DFT results

Formula; System; Functional; Remark; Result
rhombohedral RbDyO2(10-14) with a tetragonal Cu2ZnGeS4(110) overlayer; -; r2SCAN+rVV10; -; "work of separation 0.63 J/m^2; shortest interatomic distance across the interface 1.88 angstrom; interface dipole potential 2.16 eV"
Al0.6875Ga0.3125Sb/In0.0625Al0.9375Sb on In0.0625Al0.9375Sb(110); -; HSE06 + spin-orbit coupling; -; "conduction band offset ΔE_c (positive if lower in Al0.6875Ga0.3125Sb) 0.113 eV; valence band offset ΔE_v (positive if lower in In0.0625Al0.9375Sb) 0.132 eV; theoretical band gap of Al0.6875Ga0.3125Sb 1.272 eV; theoretical band gap of In0.0625Al0.9375Sb 1.517 eV"
La dopant on the interfacial Ti site of the TiSi(010)/Si(110) contact; 1.59×10¹⁴ cm⁻²; HSE06; "the contact is strongly strained; a lone dopant may differ; an idealized interface; the same calculation in r2SCAN failed its lab check"; segregation energy E_seg from the TiSi interior -2.97 eV
Pm-3n Nb3Pt(100) on Pnma NaMgF3(101); -; r2SCAN+rVV10 with HSE06 band edges; this method failed a lab check: a barrier's change between two metals on one substrate; "n-SBH 2.95 eV; p-SBH 6.66 eV"
orthorhombic Bi2Al4O9(010) with a cubic HoS(100) overlayer; -; r2SCAN+rVV10; -; "shortest interatomic distance across the interface 2.01 angstrom; interface dipole potential -0.66 eV"
cubic CdSe(110) with a hexagonal BN(0001) overlayer; -; r2SCAN+rVV10; -; "work of separation 0.23 J/m^2; shortest interatomic distance across the interface 3.41 angstrom; interface dipole potential -0.22 eV"
O-terminated diamond(110) covered by Zr3Ga2; -; r2SCAN; -; specific interfacial energy -5.19 J/m^2
Cd0.8125Zn0.1875S–ZnSe heterointerface on a (001) GaAs substrate; -; HSE06 + spin-orbit coupling; -; "conduction band offset ΔE_c (positive if lower in Cd0.8125Zn0.1875S) 0.672 eV; valence band offset ΔE_v (positive if lower in ZnSe) -0.582 eV; theoretical band gap of Cd0.8125Zn0.1875S 2.228 eV; theoretical band gap of ZnSe 2.318 eV"
tetragonal SnF4(001) with a cubic BaSe(100) overlayer; -; r2SCAN+rVV10; -; "work of separation 0.38 J/m^2; shortest interatomic distance across the interface 2.67 angstrom; interface dipole potential -2.46 eV"
a-Al0.5Ge0.5O1.27N0.32 on top of GaN; -; r2SCAN with hybrid band edges; a learned potential made the glass; valence band offset (barrier for holes) 1.107 eV
cubic RhSi(110) with a cubic Nb(110) overlayer; -; r2SCAN+rVV10; -; "work of separation 4.08 J/m^2; shortest interatomic distance across the interface 2.46 angstrom; contact potential difference -0.45 eV"
Hf(0001) on YOF(0001) (rhombohedral oxyfluoride structure); -; r2SCAN+rVV10; -; vertical distance across the interface 1.21 angstrom
a-Ti0.6Er0.4O1.8 on top of GaN; -; r2SCAN; a learned potential made the glass; "mass density of the insulator 5.672 g cm⁻³; ε_∞ of the gate dielectric 4.333"
cubic ZnSe(110) with a rhombohedral BaTiO3(11-20) overlayer; -; r2SCAN+rVV10; -; "work of separation 1.04 J/m^2; shortest interatomic distance across the interface 2.01 angstrom; interface dipole potential -1.98 eV"
tetragonal AlInAs2(100) [zincblende (110)] deposited on cubic Ge(110); -; r2SCAN+rVV10 with HSE06 band edges; not checked against measurements; "valence band offset ΔE_v (positive if lower in Ge) -0.82 eV; conduction band offset ΔE_c (positive if lower in Ge) -0.09 eV"
Si(001) covered by Lu5Si3, with segregated H; -; r2SCAN; -; specific interfacial energy 0.76 J/m^2